Q: What does r2SCAN meta-GGA give for BaZn4O5 in Cmmm?
A: The computed bandgap is 1.71 eV.

Q: What does r2SCAN+rVV10 give for Al₃CO₂ in P321?
A: The computed min. direct gap is 1.55 eV.

Q: What does r2SCAN+U give for Ba₃ZrMo₂O₉ in C2?
A: The incompressibility is 168 GPa.

Task: estimate the r2SCAN+rVV10 result for HfP₂Se₆ in P3̄1c.
Answer: formation energy -0.58 eV/atom

Q: What does r2SCAN meta-GGA give for Ba2AgC in Pbam?
A: The computed bandgap is 0.00 eV.

Task: estimate the r2SCAN meta-GGA result for Ir₅Bi in P1̄.
Answer: formation energy 0.04 eV/atom

Q: What does r2SCAN+U+rVV10 give for Fe₂OCl₄ in Pnnm?
A: The formation energy is -1.12 eV/atom.

Q: What does AFQMC on cohesion (with the RPA's size correction) give for Mg3SbN in Pm-3m?
A: The atomisation energy per atom calculated with AFQMC is 3.28 eV/atom and the proportion of the cohesion energy arising from correlation effects is 49 %.

Task: estimate the r2SCAN meta-GGA result for the GaTi₂TaO₈(210) surface in P2/c.
Answer: specific surface energy 1.31 J m-2

Task: estimate the r2SCAN+rVV10 result for Al₂NbVTe₆ in P1̄ (remark: the magnetic order is undecided).
Answer: net magnetic moment μ 0.00 μB per atom

Task: estimate the r2SCAN+rVV10 result for Ga₃Bi₅ in P2₁/m.
Answer: formation energy 0.02 eV/atom

Q: What does r2SCAN+U give for Tl2NiGeO4 in P-1?
A: The ρ_calc is 7.57 g/cm³.